Simulation summary

Q: What does DFT (r2SCAN) give for PtF4 [Fdd2]?
A: The average Pt Bader charge is 2.04 e and the average F Bader charge is -0.51 e.

Task: estimate the r²SCAN+U result for Cl3 Fe1 Mn7 O10 [Fm3̄m, no. 225].
Answer: average Mn Bader charge 1.75 e, average Fe Bader charge 2.01 e, average O Bader charge -1.20 e and average Cl Bader charge -0.75 e

Q: What does DFT (r2SCAN) give for ScNi9Sb2 [P4/mmm]?
A: The average Sc Bader charge is 1.51 e, the average Ni Bader charge is -0.24 e and the average Sb Bader charge is 0.33 e.

Task: estimate the r²SCAN+rVV10 result for Am1 Fr1 Se4 [P4/nbm, no. 125].
Answer: average Fr Bader charge 0.80 e, average Am Bader charge 1.60 e and average Se Bader charge -0.60 e

Q: What does DFT (r2SCAN) give for Pt3 Sn1 Y4 [Pmm2, no. 25]?
A: The average Y Bader charge is 1.71 e, the average Pt Bader charge is -1.85 e and the average Sn Bader charge is -1.31 e.

Q: What does DFT (r2SCAN) give for Ag2 Ge1 S4 Si1 [Pmn2₁, no. 31]?
A: The average Ag Bader charge is 0.46 e, the average Ge Bader charge is 0.93 e, the average Si Bader charge is 2.65 e and the average S Bader charge is -1.12 e.

Task: estimate the r²SCAN+rVV10 result for C₁₂H₁₅ClN₂O₂S [P1̄, no. 2].
Answer: average C Bader charge 0.29 e, average H Bader charge 0.13 e, average O Bader charge -1.28 e, average N Bader charge -1.33 e, average S Bader charge 0.17 e and average Cl Bader charge -0.27 e

Task: estimate the r²SCAN+rVV10 result for C₉H₁₁BrN₂O₄ [P2₁, no. 4].
Answer: average C Bader charge 0.24 e, average H Bader charge 0.25 e, average O Bader charge -0.86 e, average N Bader charge -0.39 e and average Br Bader charge -0.71 e

Task: estimate the DFT (r2SCAN) result for Ag4 Ga4 Zn1 [I4/mmm, no. 139].
Answer: average Ag Bader charge -0.15 e, average Zn Bader charge 0.27 e and average Ga Bader charge 0.08 e

Q: What does DFT (r2SCAN) give for As3 C1 Zr5 [P6₃/mcm, no. 193]?
A: The average Zr Bader charge is 1.41 e, the average C Bader charge is -1.96 e and the average As Bader charge is -1.70 e.

Q: What does DFT (r2SCAN) give for Au3 Cu1 F9 [C222₁, no. 20]?
A: The average Cu Bader charge is 1.49 e, the average Au Bader charge is 1.28 e and the average F Bader charge is -0.59 e.

Task: estimate the DFT (r2SCAN) result for Pd1 Se3 U1 [Pnma, no. 62].
Answer: average Pd Bader charge 0.16 e, average U Bader charge 2.00 e and average Se Bader charge -0.72 e

Q: What does r²SCAN+rVV10 give for Cl2 Cr1 F4 [C2/m, no. 12]?
A: The average Cr Bader charge is 2.18 e, the average Cl Bader charge is 0.20 e and the average F Bader charge is -0.64 e.

Q: What does r²SCAN+rVV10 give for C₂₇H₂₄FeN₂ [P1, no. 1]?
A: The average N Bader charge is -1.28 e, the average H Bader charge is 0.06 e, the average Fe Bader charge is 0.83 e and the average C Bader charge is 0.01 e.

Q: What does DFT (r2SCAN) give for Ba2ZnSbO6 [R-3m]?
A: The average Ba Bader charge is 1.62 e, the average Zn Bader charge is 1.45 e, the average Sb Bader charge is 2.97 e and the average O Bader charge is -1.28 e.

Task: estimate the DFT (r2SCAN) result for LiMg2OsH7 [P63/mmc].
Answer: average Li Bader charge 0.89 e, average Mg Bader charge 1.69 e, average Os Bader charge -0.46 e and average H Bader charge -0.54 e